Computed values

formula	space group	system	theory	remark	result
La2AgSi	Pmmm	-	r2SCAN+SOC	-	cell volume per atom 27 Å3/atom
orthorhombic GaRuMg	Pmmm, orthorhombic	+0.8% biaxial strain in the (100) plane	HSE	without LO-TO splitting	highest Γ-point phonon frequency 304 cm⁻¹